First-principles data

Compound  Case  Functional  Remark  Trap energy E$_T$ − E$_v$ in Si$_{0.75}$Ge$_{0.25}$ band-edge reference, vertical transition 0 → -1 [eV]  Structural relaxation energy after vertical charging, q = 0 to q = -1 [eV]  Trap energy E$_T$ − E$_v$ in Si$_{0.75}$Ge$_{0.25}$ band-edge reference, vertical transition -1 → 0 [eV]  Structural relaxation energy after vertical charging, q = -1 to q = 0 [eV]  Configuration-coordinate difference ΔQ between the 0 and -1 charge states [amu^½ Å]
a Si vacancy near the interface of SiO2 on Si0.75Ge0.25(001) strained to Si  7.8 Å into the Si0.75Ge0.25 from interface 1, at a site bonded to 1 Ge + 3 Si  HSE06 hybrid DFT  one site in one model; this method missed its lab check  0.67  0.22  0.15  0.29  7.2